Calculated properties

Crystal  Symmetry  Case  Method  Result
RbCdGeAs₂(110) slab  P1̄  12.5 Å film  r2SCAN  surface energy 0.3 J/m2
ordered InAs₀.₆Sb₀.₄  C2/m  -  HSE06  density of states within about 0.4 eV of the Fermi level 0.454 states/eV per atom
Zr₂AuAl₂  C2/m  -  PBEsol  density of states within about 0.4 eV of the Fermi level 0.630 states/eV per atom
Ba₄Zn₄N  I4/mmm  neutral N vacancy, 36-atom cell  r2SCAN  mean outward shift of the defect site's first shell of neighbours -0.098 Å; largest shift of a host atom 0.098 Å